compound; system; functional; remark; electron barrier change ΔΦ_n upon polarization switching (away from the electrode minus toward it) [eV]
(001)-oriented polar orthorhombic Hf0.5Zr0.5O2 (space group Pca2_1) between short-circuited (110)-oriented vanadium electrodes; 8 cation planes thick, ordered alloy, bcc V strained to fit the film, abrupt single-domain model, polarization counted from cubic fluorite; spin-polarized r²SCAN+rVV10 on geometries relaxed without spin; "the same calculation in r2SCAN+rVV10 missed its lab check; includes any change in the interface's bonding"; 0.51
a shorted capacitor of polar (Pca21) ZrO2 (111) between N-ended MoN(0001) electrodes; 6 cation planes thick, NiAs-type MoN strained to fit the film, abrupt single-domain model, polarization counted from cubic fluorite; PBEsol with a finer k-mesh on r²SCAN+rVV10 geometries; "the same calculation in r2SCAN+rVV10 missed its lab check; an electrode reconstructed; includes any change in the interface's bonding"; 0.26
a shorted capacitor of polar (Pca21) Hf0.5Zr0.5O2 (001) between Mo(110) electrodes; 8 cation planes thick, ordered alloy, bcc Mo strained to fit the film, abrupt single-domain model, polarization counted from cubic fluorite, with 1/2 O removed for each outermost cation at its top interface, at the top electrode; RPBE on r²SCAN+rVV10 geometries; "the same calculation in r2SCAN+rVV10 missed its lab check; includes any change in the interface's bonding"; 0.47
a shorted capacitor of tetragonal (P4mm) PbTiO3 (001) between RuO2-ended SrRuO3(001) electrodes; 17 cation planes thick, ending in PbO, cubic perovskite SrRuO3 strained to fit the film, abrupt single-domain model, with Ba in place of all the outermost cations at its top interface, at the top electrode; TASK on r²SCAN+rVV10 geometries; "the same calculation in r2SCAN+rVV10 missed its lab check; carriers spilled into the film in r2SCAN+rVV10, so barriers and fields reflect a pinned band edge, not the interface; sensitive to spin; a band edge is near the Fermi level in r2SCAN+rVV10, so carriers may spill into the film; includes any change in the interface's bonding"; 2.12
(0001)-oriented wurtzite Al0.75Y0.25N between short-circuited nitrogen-terminated TaN(111) electrodes; 8 cation planes thick, ordered alloy with zigzag chains of the rarer cation, rock-salt TaN strained to fit the film, abrupt single-domain model; RPBE on r²SCAN+rVV10 geometries; "the same calculation in r2SCAN+rVV10 missed its lab check; the electrode is strained by up to 7.8%; an electrode reconstructed; includes any change in the interface's bonding"; -0.26
zero-bias junction of FE ZrO2(001) (Pca2_1) with Ta-terminated TaN(111) on both sides; 8 cation planes thick, rock-salt TaN strained to fit the film, abrupt single-domain model, polarization counted from cubic fluorite; TASK on r²SCAN+rVV10 geometries; "the same calculation in r2SCAN+rVV10 missed its lab check; an electrode reconstructed; includes any change in the interface's bonding"; -0.66
(0001)-oriented wurtzite Al0.67Sc0.33N between short-circuited titanium-terminated TiN(111) electrodes; 8 cation planes thick, ordered alloy with zigzag chains of the rarer cation, rock-salt TiN strained to fit the film, abrupt single-domain model, with 1 N added for each outermost cation at its top interface, at the bottom electrode; RPBE on r²SCAN+rVV10 geometries; "the same calculation in r2SCAN+rVV10 missed its lab check; the electrode is strained by up to 5.6%; an electrode reconstructed; includes any change in the interface's bonding"; -0.89
a shorted capacitor of tetragonal (P4mm) BaTiO3 (001) between SrO-ended SrRuO3(001) electrodes; 17 cation planes thick, ending in TiO2, at -1% biaxial strain, cubic perovskite SrRuO3 strained to fit the film, abrupt single-domain model; TASK on r²SCAN+rVV10 geometries; "the same calculation in r2SCAN+rVV10 missed its lab check; sensitive to spin; a band edge is near the Fermi level in r2SCAN+rVV10, so carriers may spill into the film; includes any change in the interface's bonding"; 1.10
short-circuited Pt(001)/PbTiO3(001)/Pt(001) capacitor with a tetragonal P4mm film; 17 cation planes thick, ending in TiO2, fcc Pt strained to fit the film, abrupt single-domain model, with Nb in place of all the outermost cations at its top interface, at the bottom electrode; RPBE on r²SCAN+rVV10 geometries; "the same calculation in r2SCAN+rVV10 missed its lab check; includes any change in the interface's bonding"; 0.34
(001)-oriented polar orthorhombic HfO2 (space group Pca2_1) between short-circuited (0001)-oriented ruthenium electrodes; 8 cation planes thick, hcp Ru strained to fit the film, abrupt single-domain model, polarization counted from cubic fluorite; PBEsol with a finer k-mesh on r²SCAN+rVV10 geometries; "the same calculation in r2SCAN+rVV10 missed its lab check; the electrode is strained by up to 6.4%; includes any change in the interface's bonding"; -0.20
a shorted capacitor of polar (Pca21) Hf0.5Zr0.5O2 (001) between Ti-ended TiN(111) electrodes; 8 cation planes thick, ordered alloy, rock-salt TiN strained to fit the film, abrupt single-domain model, polarization counted from cubic fluorite, with 1/2 O added for each outermost cation at its top interface, at the top electrode; RPBE on r²SCAN+rVV10 geometries; "the same calculation in r2SCAN+rVV10 missed its lab check; includes any change in the interface's bonding"; 0.21
(001)-oriented polar orthorhombic ZrO2 (space group Pca2_1) between short-circuited (110)-oriented tantalum electrodes; 8 cation planes thick, bcc Ta strained to fit the film, abrupt single-domain model, polarization counted from cubic fluorite; TASK on r²SCAN+rVV10 geometries; "the same calculation in r2SCAN+rVV10 missed its lab check; includes any change in the interface's bonding"; -0.27